First-principles data

wolframite TaInO₄, biaxially strained by -2% in the (010) plane by DFT-r2SCAN -> longest In–neighbour distance in the first coordination sphere 2.241 angstrom, out-of-plane strain normal to (010) 2.172 %
brownmillerite-type In₂Sr₂O₅, biaxially strained by -1.6% in the (100) plane by DFT-r2SCAN -> longest In–neighbour distance in the first coordination sphere 2.286 angstrom, out-of-plane strain normal to (100) 1.707 %
orthorhombic ordered InP₀.₆Sb₀.₄ in Imm2 by DFT-r2SCAN -> longest In–neighbour distance in the first coordination sphere 2.822 angstrom
orthorhombic InCd₂Ag₃Ba₃Ge₆ in F222 by DFT-r2SCAN -> longest In–neighbour distance in the first coordination sphere 2.788 angstrom
monoclinic In₂Si₂O₇ in P2₁/m, -0.75% uniaxial strain parallel to [100] by DFT-r2SCAN -> longest In–neighbour distance in the first coordination sphere 2.528 angstrom, average transverse strain 0.269 %
In3Al2Sb3As2 in Cm, -2% biaxial strain in the (001) plane by DFT-HSE06 -> longest In–neighbour distance in the first coordination sphere 2.808 angstrom, out-of-plane strain normal to (001) 1.650 %
orthorhombic PbSnIn₂Au₈Sb₄ in Cmmm by DFT-r2SCAN -> longest In–neighbour distance in the first coordination sphere 2.868 angstrom
ZnInGeAs3 in Cm, +1.5% biaxial strain in the (001) plane by DFT-r2SCAN -> longest In–neighbour distance in the first coordination sphere 2.665 angstrom, out-of-plane strain normal to (001) -1.183 %
orthorhombic In₃Sr₇O₂ in Cmmm, -2% uniaxial strain parallel to [100] by DFT-r2SCAN -> longest In–neighbour distance in the first coordination sphere 3.838 angstrom, average transverse strain 0.566 %
InAl3STe5 in Cm, at 4.5 GPa by r2SCAN+rVV10 -> longest In–neighbour distance in the first coordination sphere 2.855 angstrom, volumetric strain -11.96 %
orthorhombic InAlGa₆SrBa in Imm2 by DFT-r2SCAN -> longest In–neighbour distance in the first coordination sphere 2.795 angstrom
monoclinic In₈Ge₃ in C2/m, biaxially strained by +3.6% in the (001) plane by DFT-PBEsol -> longest In–neighbour distance in the first coordination sphere 3.637 angstrom
monoclinic GaInPAs in Cm, +1% uniaxial strain parallel to [001] by DFT-r2SCAN -> longest In–neighbour distance in the first coordination sphere 2.635 angstrom, average transverse strain -0.247 %
orthorhombic BiInAgCo in Pmn2₁, -1.5% uniaxial strain parallel to [100] by DFT-r2SCAN -> longest In–neighbour distance in the first coordination sphere 2.825 angstrom, average transverse strain 0.649 %
monoclinic InSbF₆ in C2/m, -1.5% uniaxial strain parallel to [100] by DFT-HSE06 -> longest In–neighbour distance in the first coordination sphere 2.088 angstrom, average transverse strain 0.386 %
AlInBi4Se8 in P2/m, -2% uniaxial strain along [100] by DFT-r2SCAN -> longest In–neighbour distance in the first coordination sphere 2.837 angstrom, average transverse strain 0.915 %
orthorhombic InSb in Cmcm by DFT-r2SCAN -> longest In–neighbour distance in the first coordination sphere 3.941 angstrom
orthorhombic AlInPAs in Pmm2, +1.5% uniaxial strain parallel to [001] by DFT-PBEsol -> longest In–neighbour distance in the first coordination sphere 2.605 angstrom, average transverse strain -0.507 %
monoclinic HfIn₂SiO₇ in Cm, -0.8% uniaxial strain parallel to [001] by DFT-HSE06 -> longest In–neighbour distance in the first coordination sphere 2.473 angstrom, average transverse strain 0.255 %
orthorhombic ordered RhAl₁.₅In₁.₅ in Pmc2₁, under 6 GPa by DFT-r2SCAN -> longest In–neighbour distance in the first coordination sphere 3.349 angstrom, volumetric strain -4.994 %
monoclinic In₂Rh₄CaBa in P2/m, biaxially strained by +2.4% in the (001) plane by DFT-r2SCAN -> longest In–neighbour distance in the first coordination sphere 2.723 angstrom, out-of-plane strain normal to (001) -2.114 %
InGaBi2 in C2/m, +2.4% biaxial strain in the (001) plane by DFT-r2SCAN -> longest In–neighbour distance in the first coordination sphere 3.846 angstrom, out-of-plane strain normal to (001) -2.066 %
In4ZrTe4 in P-1, +2% uniaxial strain along [001] by DFT-PBEsol (remark: doubtful) -> longest In–neighbour distance in the first coordination sphere 4.023 angstrom
InB6N4As3 in Imm2, -1.6% biaxial strain in the (010) plane by DFT-r2SCAN -> longest In–neighbour distance in the first coordination sphere 2.116 angstrom, out-of-plane strain normal to (010) 0.753 %
InB3N3P in Amm2, at 6 GPa by DFT-PBEsol -> longest In–neighbour distance in the first coordination sphere 2.184 angstrom, volumetric strain -12.87 %
monoclinic InCs₂Sb in P2₁/m, -1% uniaxial strain parallel to [010] by DFT-HSE06 -> longest In–neighbour distance in the first coordination sphere 2.917 angstrom, average transverse strain 0.229 %
orthorhombic AlIn₂AsSb₂ in F222, +3% uniaxial strain parallel to [001] by DFT-r2SCAN -> longest In–neighbour distance in the first coordination sphere 3.195 angstrom, average transverse strain -0.664 %
InSeCl7 in P1, at 1 GPa by HSE06+D3 -> longest In–neighbour distance in the first coordination sphere 2.390 angstrom, volumetric strain -8.979 %
monoclinic In₄MgLiSr₆ in C2/m, -1% uniaxial strain parallel to [100] by DFT-r2SCAN -> longest In–neighbour distance in the first coordination sphere 3.576 angstrom
orthorhombic Sn₄ZnAlIn₄Mg₂ in I222, biaxially strained by -0.5% in the (010) plane by DFT-r2SCAN -> longest In–neighbour distance in the first coordination sphere 3.331 angstrom, out-of-plane strain normal to (010) 0.291 %
monoclinic InNaAs in C2/m, biaxially strained by -1% in the (001) plane by DFT-PBEsol -> longest In–neighbour distance in the first coordination sphere 2.844 angstrom, out-of-plane strain normal to (001) 1.465 %
orthorhombic InRuMg in Amm2 by DFT-r2SCAN -> longest In–neighbour distance in the first coordination sphere 3.519 angstrom